Computed values

| Compound | Space group | Case | Theory | Remark | Shortest interatomic distance from Co in the bulk crystal (charge state -1) [Å] | Löwdin atomic charge on Co in the bulk (q = -1) [e] | Hirshfeld-projected atomic moment of cobalt in the bulk for defect charge -1 [Bohr magnetons] |
|---|---|---|---|---|---|---|---|
| Si | Fd-3m | cobalt impurity on a silicon site at a pure-edge Lomer dislocation, Burgers vector 1/2⟨110⟩, line along ⟨110⟩, glide plane (001), core structure: 5/7 ring, one defect per 15.4 Å of line | r2SCAN meta-GGA | the crystal between the cell's cores is strongly sheared | 2.25 | 0.56 | 1.35 |